Formula  Method  Remark  Maximum possible log10 k∞ at 200 °C, k∞ in s⁻¹  Maximum possible log10 k∞ at 300 °C, k∞ in s⁻¹  Maximum possible log10 k∞ at 400 °C, k∞ in s⁻¹
gas-phase reaction InMe2Cl → InMeCl + Me  a collision-limit estimate on r2SCAN-D4//PBE0-D3(BJ)  not checked against measurements  -7.6  -3.1  0.1
gas-phase reaction SeCl(OEt) → SeCl + OEt  a collision-limit estimate on r2SCAN-D4//PBE0-D3(BJ)  not checked against measurements  -5.2  -1.1  1.9
the gas-phase reaction SiEtCl3 → SiCl3 + Et  a collision-limit estimate on ωB97M(2)//PBE0-D3(BJ)  not checked against measurements  -22.9  -15.5  -10.2
gas-phase reaction TiCl3(NCO) → TiCl3 + NCO  a collision-limit estimate on r2SCAN-D4//PBE0-D3(BJ)  not checked against measurements  -26.4  -18.5  -13.0
gas-phase reaction Sc(OAc)3 → Sc(OAc)2 + OAc  a collision-limit estimate on PBE0-D3(BJ)  not checked against measurements  -38.6  -28.3  -21.1
gas-phase reaction SiEt4 → SiEt3 + Et  a collision-limit estimate on CCSD(T)//PBE0-D3(BJ)  not checked against measurements  -19.7  -12.6  -7.6
the gas-phase reaction ReCp(CO)2(SMe2) → ReCp(CO)2 + Me2S  a collision-limit estimate on ωB97M-V//PBE0-D3(BJ)  not checked against measurements  -3.2  0.7  3.4
gas-phase reaction BiMe2(OSiMe3) → BiMe2 + OSiMe3  a collision-limit estimate on CCSD(T)//PBE0-D3(BJ)  not checked against measurements  -17.4  -11.0  -6.6